First-principles data

compound & system & theory & remark & mean bond length of O bound to 3 cations (at the surface) [Å] & mean Bader charge of O bound to 3 cations (at the surface) [e] \\
\hline
free-standing (0001) film of 6 cation layers cut from hexagonal (P-3m1) La$_2$O$_3$ & clean (2×2) slab, indexed to a 3.9 Å × 3.9 Å × 6.1 Å cell & r2SCAN+rVV10 & not checked against measurements & 2.35 & -1.37 \\
freestanding (101)-oriented rutile GeO$_2$ (P42/mnm) film 6 cation layers thick & (2×1) cell, NH-for-O substitution at a coverage of 2 per 46 Å² on each side & r2SCAN+rVV10 & not checked against measurements & 1.93 & -1.28 \\